Computed values

| crystal | case | method | remark | ⁷¹Ga quadrupole coupling C_Q (eQV_zz/h) [MHz] | asymmetry parameter η of the electric field gradient tensor |
|---|---|---|---|---|---|
| a-InGaZnO (In:Ga:Zn = 1:1:2) | Ga atom (bonded to 4 O; 2.42 Å from the defect) at interstitial H (charge +1; as a hydroxyl; nearest metals Zn at 2.3 Å, Ga at 2.4 Å, Ga at 2.7 Å, Zn at 2.9 Å and Zn at 3.1 Å) | r²SCAN | such values missed their lab check; a learned potential made the glass; includes a lasting rearrangement of the glass | 18.0 | 0.69 |